Simulation summary

Compound; Symmetry; System; Theory; Remark; Result
SiCl adlayer on Si-terminated NbSi2(10-12); -; in-plane cell area 1.53 nm²; r2SCAN+rVV10//rev-vdW-DF2; "not checked against measurements; the surface itself rearranges"; "mean formation energy per adsorbate (5.2 per nm², against SiH4(g), HCl(g) and H2(g)) -1.60 eV; mean formation energy per adsorbate (6.5 per nm², against SiH4(g), HCl(g) and H2(g)) -1.46 eV; mean formation energy per adsorbate (10.4 per nm², against SiH4(g), HCl(g) and H2(g)) -1.04 eV"
CH3 adsorbed on Mo(110) precovered with 7.1 F per nm²; -; 1.12 nm² cell; RPBE//rev-vdW-DF2; "the same calculation in rev-vdW-DF2 missed its lab check on clean surfaces; the layer rearranges into a higher form than its reference, and a lower one may exist"; "adsorption energy (negative if bound) -1.39 eV; change in adsorption energy from the clean surface (positive if weaker) 0.65 eV"
amorphous ternary oxide containing indium and zinc in a mole ratio of 1 to 1; -; "Zn atom (bonded to 4 O; 3.93 Å from the defect) at an O vacancy holding one H (charge +1; as H on metal; the missing O was bonded to 4 In; nearest metals In at 2.1 Å, In at 2.2 Å, In at 2.8 Å, Zn at 3.2 Å and In at 3.2 Å)"; LAK on r2SCAN geometries; "such values missed their lab check; a learned potential made the glass; includes a lasting rearrangement of the glass"; quadrupole coupling C_Q of ⁶⁷Zn 28.2 MHz
bare Si0.5Ge0.5(100), with buckled dimers (p(2×2)); -; reaction SiH2Cl2 → SiH2Cl* + Cl*, 1.22 nm² cell; r2SCAN+rVV10; "not checked against measurements; one random arrangement of the alloy"; reaction energy (from the separated reactants to the adsorbed products) -1.84 eV
alpha-quartz SiO2; P3221; complex formed by a boron dopant on a silicon site and the oxygen vacancy, μ_tot(q = +1) = 0 μB, μ_tot(q = 0) = 1 μB, q = +1 in a metastable atomic configuration; r2SCAN + one-dimensional multiphonon theory with HSE06 coupling; "the carrier changes its orbital on the way; one vibration describes it poorly; such values missed their lab check badly, and real capture can be far faster"; direct multiphonon capture cross-section at 300 K (hole capture at charge 0) 5.2e-18 cm²
RuCpEt(CO)2 adsorbed on bare W(110); -; molecularly adsorbed at 0.88 per nm²; r2SCAN+rVV10; -; "net Bader charge on the adsorbate -2.32 e; work function change on adsorption -1.14 eV"
hydrolysis of the Si–H bond of the silicon cluster model Si(SiH3)(OH)2-H in water; -; in neat water with 3 additional explicit waters, associative route; LC-ωPBE-D3(BJ)/SMD//B3LYP-D4; this method missed its lab check; "Gibbs energy barrier at 25 °C (largest rise from the reactants or any minimum reached first) 97.6 kJ/mol; log10 of the Eyring rate per bond in s⁻¹ (25 °C, in pure water) -4.3"
ZnO:Sb (P63mc, [Sb] = 1.2×10²¹ cm⁻³, 2.78% of Zn sites); -; periodic array of neutral dopants, at the undoped r2SCAN lattice, a competing form, site symmetry 1; r2SCAN; not checked against measurements; "energy relative to the preferred form with site symmetry 3m 0.01 eV; mean nearest-neighbor distance of Sb 2.116 Å; shortest nearest-neighbor distance of Sb 2.047 Å; longest nearest-neighbor distance of Sb 2.177 Å; displacement of Sb from the lattice site 0.31 Å"
(CH3)3CNH2* → CH3C(CH3)CH3* + NH2* on the N-terminated ε-TaN(10-11) surface; -; -; rev-vdW-DF2; further bonds break past the saddle; "C-N distance in the transition state (breaking bond) 2.50 Å; magnitude of the transition state's imaginary frequency (rigid slab) 129 cm-1; net Bader charge on the adsorbate in the transition state -0.34 e; zero-point correction to the forward barrier -0.22 eV"
bond scission in Mo(HBr)N* to give MoN* and HBr* on a β-Mo2N(001) slab terminated by Mo and N atoms; -; -; harmonic transition-state theory on rev-vdW-DF2; this method missed its lab check on barriers; "log10 of the forward rate constant in s⁻¹ (200 °C) 10.1; log10 of the forward rate constant in s⁻¹ (300 °C) 10.5; log10 of the forward rate constant in s⁻¹ (400 °C) 10.8; log10 of the backward rate constant in s⁻¹ (300 °C, per site at unit coverages) 12.3"
vacancy-compensated Sr-doped Pca2₁ ZrO2, Sr on 3.12% of cation sites and vacancies on 1.56% of O sites; -; polar-phase (001) in-plane lattice, ε∥ = +1%, this phase in its lowest-energy epitaxial orientation, single quasirandom Zr31SrO63 supercell; LDA; not checked against measurements; energy relative to the polar Pca21 film -5.0 meV per formula unit
tetragonal (P42/nmc) ZrO2 with Ga on 12.5% of the cation sites and F on 6.25% of the anion sites; -; stress-free, one quasi-random Zr28Ga4O60F4 cell; r2SCAN+rVV10; the tetragonal cell is distorted, and is tetragonal only on average; "mean Born effective charge of Ga 3.35 e; mean Born effective charge of Zr 5.30 e; mean Born effective charge of O -2.59 e; mean Born effective charge of F -1.57 e"
hafnon (HfSiO4); -; complex formed by the oxygen vacancy and the oxygen vacancy, charge 0, atom: O with 1 Si at 1.64 Å and 2 Hf at 2.11 to 2.20 Å, 2.4 Å from the defect; r2SCAN; the vacancy's electrons may be shared out unevenly; "Bader charge of O (ground state) -1.49 e; change in the Bader charge of O (from the perfect crystal) -0.01 e"
P substituting for Si at the coincidence interface of C54 TiSi2(001) with Si-terminated 3C-SiC(111); -; one solute per 0.59 nm² of interface, 3:7 surface-cell match, rotation angle 10.7°, SiC under 1.6% and 1% in-plane strain, a shortest, c longest; r2SCAN; "not checked against measurements; an idealized interface, with no sites tried inside the SiC"; segregation energy from a substitutional site in bulk TiSi2 (negative if bound) (most stable site) -0.15 eV
alpha-Ga2O3; R-3c; interstitial Cr; r2SCAN with HSE06 band edges; "a lower state may be missing; a charge may not be stable; the carriers may be the host's own; a further charge may be stable"; highest stable charge 6 e
dissociative electron capture by gaseous Pt(C2H4)(CO)3 to form the Pt(C2H4)(CO)2⁻ anion and neutral CO; -; -; B2GP-PLYP-D3(BJ)//ωB97X-D3(BJ); not checked against measurements; thermochemical threshold energy at 0 K -0.10 eV